| formula | case | method | remark | result |
|---|---|---|---|---|
| interstitial H near the interface of amorphous HfO2 on amorphous InGaZnO4 | 1.3 Å into the amorphous HfO2 from interface 1, bonded to 1 O at charge +1, bonded to 2 Hf at charge -1, Fermi level at the VBM of amorphous InGaZnO4, against H2 molecules | DFT-HSE06 | one site in one model; includes a wider rearrangement of the stack; its depth differs with its charge; not checked against measurements | E_f (q = -1) 4.20 eV |
| the Ru adatom on hcp Ru(0001) | in a larger cell of 150 sites, ideal cut | DFT-PBEsol | not checked against measurements | formation energy E_f, bulk reference 1.57 eV |
| Al(CH3)2 adsorbed on Al/Ni-terminated NiAl(110) precovered with 3.7 (Cp) per nm² | 1.64 nm² cell | RPBE//rev-vdW-DF2 | the same calculation in rev-vdW-DF2 missed its lab check on clean surfaces; an adsorbed state may be short-lived | formation energy with Al(s), CH₄(g) and H₂(g) as reference states 1.85 eV |
| Ti(NH₂)Br adsorbed on the N/Ti-terminated TiN(100) surface | - | rev-vdW-DF2 | this method missed its lab check | formation energy ΔE_f with respect to solid titanium and gaseous HBr, NH₃ and H₂ -2.92 eV |
| H_i near the a-HfO₂/1L-WSe₂ interface | 0.4 Å into the monolayer WSe2 from interface 1, bonded to 1 O at charge +1, bonded to 1 Hf at charge -1, Fermi level at the VBM of monolayer WSe2, against H2 molecules | r2SCAN+rVV10 | one site in one model; not checked against measurements | E_f (q = 0) 1.82 eV |
| interstitial O in non-crystalline In-Ga oxide of metal ratio In:Ga = 1:1 | at a site where it rests at charge 0 as a peroxide ion, with O bonded to Ga at 1.93 Å, and O bonded to Ga at 1.87 Å, Ga at 1.91 Å, Fermi level at the conduction band minimum, against ½O2 | DFT-r2SCAN | a learned potential made the glass; not checked against measurements, and a related check on crystals missed; a single hole may be bound too weakly; one site in one model | E_f (q = -1) 0.34 eV |
| self-trapped holes (a peroxide at charge +2) in amorphous In-Zn oxide (In:Zn = 1:2) | on atoms within a few Å of an O site at the top of the valence band, originally bonded to Zn at 1.99 Å, In at 2.12 Å, In at 2.41 Å, Zn at 2.49 Å, Fermi level at the conduction band minimum, against the perfect film | DFT-HSE06 | a learned potential made the glass; not checked against measurements, and a related check on crystals missed; one site in one model | E_f (q = +2) 2.58 eV |
| CHCCO/Cu(111) | - | optB88-vdW//rev-vdW-DF2 | the same calculation in rev-vdW-DF2 missed its lab check | ΔE_f (vs. CH₄(g), H₂O(g), H₂(g)) 5.69 eV |
| AlBr₂ on Al-terminated Al₃Ta(110) | - | rev-vdW-DF2 | this method missed its lab check | formation energy with Al(s), HBr(g) and H₂(g) as reference states -3.36 eV |
| ScCp adsorbed on Al/Sc-terminated Al3Sc(111) | - | RPBE//rev-vdW-DF2 | the same calculation in rev-vdW-DF2 missed its lab check | formation energy with Sc(s), CH₄(g) and H₂(g) as reference states 4.68 eV |
| CH₂C(O)CHC/Mo(110) | - | r2SCAN+rVV10//rev-vdW-DF2 | the same calculation in rev-vdW-DF2 missed its lab check | ΔE_f (vs. CH₄(g), H₂O(g), H₂(g)) 2.77 eV |
| Si-terminated NiSi₂(111) slab carrying adsorbed Ni(CH₃CH(CH₃)NCHCNCH(CH₃)CH₃) | - | RPBE//rev-vdW-DF2 | the same calculation in rev-vdW-DF2 missed its lab check | formation energy ΔE_f with respect to solid nickel and gaseous CH₄, NH₃ and H₂ 9.16 eV |
| H adatom on the Rh(111) surface with an initial CO areal density of 7.9 nm⁻² | 1.01 nm² cell | rev-vdW-DF2 | this method missed its lab check on clean surfaces | E_form (ref. H₂(g)) -0.33 eV; change in adsorption energy relative to the clean surface (positive = weaker binding) 0.19 eV |
| F on O's site in amorphous Ga-Zn oxide (Ga:Zn = 1:1) | at an O site originally bonded to Ga at 1.80 Å, Ga at 1.83 Å, Zn at 1.95 Å, Fermi level at the conduction band minimum, against ½F2 and ½O2 | DD-PBE0 | a learned potential made the glass; not checked against measurements; one site in one model | E_f (q = +1) 0.32 eV; E_f (q = -1) 0.19 eV |
| Ir(CH3C(O)CC(CH3)O)(C2H4)2 adsorbed on Ir(111) | - | optB88-vdW//rev-vdW-DF2 | the same calculation in rev-vdW-DF2 missed its lab check; some starts fell apart, so it may be short-lived | formation energy ΔE_f with respect to solid iridium and gaseous CH₄, H₂O and H₂ 7.90 eV |
| N-doped amorphous In-Zn-O (one N_O, In:Zn = 2:1) | at an O site originally bonded to In at 2.05 Å, In at 2.11 Å, In at 2.13 Å, Fermi level at the conduction band minimum, against ½N2 and ½O2 | DFT-r2SCAN | a learned potential made the glass; not checked against measurements, and a related check on crystals missed; a single hole may be bound too weakly; one site in one model | E_f (q = 0) 4.45 eV |
| O interstitial in amorphous Ga₂O₃ | at a site where it rests at charge 0 as a peroxide ion, with O bonded to Ga at 1.93 Å, Ga at 2.05 Å, and O bonded to Ga at 1.85 Å, Ga at 2.02 Å, Fermi level at the conduction band minimum, against ½O2 | HISS | a learned potential made the glass; not checked against measurements, and a related check on crystals missed; a single hole may be bound too weakly; one site in one model | E_f (q = -1) -0.65 eV |
| CH₃CH(CH₃)NCH adsorbed on the Al/Co-terminated CoAl(110) surface | - | optB88-vdW//rev-vdW-DF2 | the same calculation in rev-vdW-DF2 missed its lab check | ΔE_f (vs. CH₄(g), NH₃(g), H₂(g)) 2.23 eV |
| Al(N(CH3)2)(dmap) adsorbed on Al-terminated θ-CuAl2(001) | dmap: 1-dimethylamino-2-propoxide | RPBE//rev-vdW-DF2 | the same calculation in rev-vdW-DF2 missed its lab check | formation energy referenced to solid Al and gas-phase CH₄, H₂O, NH₃ and H₂ 6.40 eV |
| CH₂C(CH₂)N on Si-terminated CoSi₂(111) | - | RPBE//rev-vdW-DF2 | the same calculation in rev-vdW-DF2 missed its lab check | ΔE_f (vs. CH₄(g), NH₃(g), H₂(g)) 4.32 eV |
| CoH(PF₃)₃ on Co/Si-terminated CoSi(100) with 15.4 preadsorbed Si atoms per nm² | 1.56 nm² cell | r2SCAN+rVV10//rev-vdW-DF2 | the same calculation in rev-vdW-DF2 missed its lab check on clean surfaces; the layer is metastable; the slab's lower magnetic state isn't used | formation energy ΔE_f with respect to solid cobalt and gaseous HF, PH₃ and H₂ -7.84 eV |
| N-doped amorphous In-Ga-O (one N_O, In:Ga = 2:1) | at an O site originally bonded to Ga at 1.87 Å, Ga at 1.92 Å, In at 2.24 Å, Fermi level at the conduction band minimum, against ½N2 and ½O2 | HSE06 (relaxed in HSE06) | a learned potential made the glass; not checked against measurements, and a related check on crystals missed; one site in one model; may include the glass's own relaxation | E_f (q = +1) 4.59 eV; E_f (q = 0) 4.88 eV; E_f (q = -1) 3.95 eV |
| self-trapped holes (a peroxide at charge +2) in amorphous InGaZnO4 of low density (4.75 g/cm³) | mean over sites at the top of the valence band, Fermi level at the conduction band minimum, against the perfect film | DFT-HSE06 | a learned potential made the glass; not checked against measurements, and a related check on crystals missed | E_f (q = +2) 3.84 eV |
| nitrogen vacancy near the SiO₂/GaN(11̄00) interface | 0.6 Å into the GaN from interface 2, at a site bonded to 3 Ga + 1 Si, Fermi level at the VBM of GaN, against N2 molecules | HISS | one site in one model; the defect moves or rebonds away from this site; includes a wider rearrangement of the stack; not converged with the cell's size; not checked against measurements | E_f (q = +3) -2.72 eV; E_f (q = +2) -0.64 eV |